First-principles data

a free-standing (01-11) film of 6 cation layers cut from hexagonal (P-3m1) La2O3, indexed on a 3.9 × 3.9 × 6.1 Å cell, 2×1 cell, with 3 × (O replaced by 2 F) on each face per 55 Å² cell / r2SCAN+rVV10 (remark: not checked against measurements) / mean bond length of F bound to 6 cations inside the film: 2.72 Å / mean q_Bader of F (6 cation neighbours, interior of the film): -0.82 e